Simulation summary

crystal & symmetry & case & method & remark & average DOS within approximately ±0.2 eV of the Fermi level [states/eV per atom] \\
\hline
Ni3Sn4 & C2/m & (001) surface, 5.1 Å film & DFT (PBE) & - & 0.754 \\
white tin (Sn) & - & (001) face, 6.3 Å slab & LDA (VWN) & doubtful & 0.565 \\